Task: estimate the DD-PBE0 on HSE06 geometries result for Al substituting for Si complexed with Cu at an interstitial site in α-quartz SiO2 (charge +1, spin 1/2, about C1 symmetry, nucleus: O with 1 Si at 1.64 Å, 1 Al at 1.81 Å and 1 Cu at 1.86 Å, 1.86 Å from the atom with the most spin).
Answer: isotropic ¹⁷O hyperfine coupling a -32.6 MHz, axial ¹⁷O hyperfine coupling b (A∥ = a + 2b) -10.4 MHz, quadrupole coupling eQVzz/h of ¹⁷O 4.53 MHz and net spin on the atom (in its Voronoi cell) 0.051 electrons

Q: What does hybrid DFT (HSE06) give for the O vacancy in baddeleyite-type HfO2 (charge -1, spin 1/2, on the O site with 4 Hf at a mean 2.20 Å, about C1 symmetry, nucleus: O with 3 Hf at 2.04 to 2.12 Å, 5.14 Å from the atom with the most spin)?
A: The isotropic ¹⁷O hyperfine coupling a is -7.25 MHz, the axial ¹⁷O hyperfine coupling b (A∥ = a + 2b) is -0.64 MHz, the quadrupole coupling eQVzz/h of ¹⁷O is -0.91 MHz, the field-gradient asymmetry η is 0.78, the net spin on the atom (in its Voronoi cell) is 0.005 electrons and the net s spin on the atom (in its PAW sphere) is 0.001 electrons.